crystal, case, functional, remark, width of a shear domain wall in the Frenkel–Kontorova model [nm]
"α-In2Se3/α-In2Se3 bilayer (top layer fourfold side down, bottom layer fourfold side up) undergoing interlayer translation from AcBbA BcCaB to AcBbA CaAbC", "at -2% biaxial strain, sites lettered from the bottom, anions in capitals", LDA, "the same calculation in r2SCAN+rVV10 missed its lab check; a layer's own planes slip at some shifts, so it may keep its form only by symmetry", 3.66